Calculated properties

Calculations on the cesium lutetium oxide CsLuO₂ (P6₃/mmc) with r2SCAN+rVV10 yield a volume per atom of 18 Å³/atom.
Calculations on the cesium lutetium zinc oxide CsLuZnO₃ (Cmcm) with G0W0@r2SCAN (with r2SCAN's spin-orbit coupling added) yield a minimum vertical band gap from one-shot GW with spin-orbit coupling of 4.91 eV and a calculated energy of the minimum direct gap above E_g in G₀W₀ with SO coupling of 0.01 eV.
With r2SCAN+D4, we obtain for (C₆O₂Br₄)(Cl₂) (P2₁/c) a net magnetic moment μ of 0.0 μB per atom.
With DFT (PBEsol), we obtain for the silver bismuth telluride AgBiTe₂ (P3m1) a calculated minimum direct band gap of 0.60 eV. Experiment gives AgBiTe2 (rocksalt (B1), Fm-3m) a band gap of 0.3 eV.